Simulation summary

Crystal	Space group	System	Theory	Remark	Result
monoclinic AgAuPt₈	#10	-	r2SCAN	-	average distance from Ag to its 12 nearest neighbors 2.829 angstrom; average distance from Au to its 12 nearest neighbors 2.827 angstrom
triclinic Li₂SSeSiTe₂Zn	#1	-	PBEsol	-	shear sound speed (polycrystalline) 1.932 km s⁻¹; θD^el 223.8 K
monoclinic S₃Zr₂	#12	-	HSE06	-	DOS near EF (about ±0.2 eV) 0.400 states/eV per atom
monoclinic Ag₂Au₃Sn₂	#12	(001) surface, 12.7 Å thick film	HSE06	doubtful: it includes the strain energy of another functional's geometry	surface energy γ 0.73 J m-2